Calculated properties

## trigonal Ta$_2$N (space group P-31m), Mn impurity, rich limits set by the pure elements or spontaneous vacancies, ignoring other compounds
PBEsol on r2SCAN geometries results
remark: not checked against measurements
equilibrium E$_a$ for interstitial diffusion from the ground-state site, Ta-rich: 4.41 eV
equilibrium E$_a$ for interstitial diffusion from the ground-state site, N-rich: 5.99 eV

## trigonal Nb$_2$N (space group P-31m), Al impurity, rich limits set by the pure elements or spontaneous vacancies, ignoring other compounds
r²SCAN results
remark: not checked against measurements
equilibrium E$_a$ for interstitial diffusion from the ground-state site, Nb-rich: 5.52 eV
equilibrium E$_a$ for interstitial diffusion from the ground-state site, N-rich: 7.10 eV

## Ta4N5 (space group I4/m), dissolved Al, rich limits set by the pure elements or spontaneous vacancies, ignoring other compounds
PBEsol on r2SCAN geometries results
remark: not checked against measurements
equilibrium E$_a$ for interstitial diffusion from the ground-state site, Ta-rich: 5.14 eV
equilibrium E$_a$ for interstitial diffusion from the ground-state site, N-rich: 7.47 eV

## Ti2N (space group P42/mnm), dissolved Cu, rich limits set by the pure elements or spontaneous vacancies, ignoring other compounds
PBEsol on r2SCAN geometries results
remark: not checked against measurements
equilibrium E$_a$ for interstitial diffusion from the ground-state site, Ti-rich: 0.62 eV
equilibrium E$_a$ for interstitial diffusion from the ground-state site, N-rich: 2.53 eV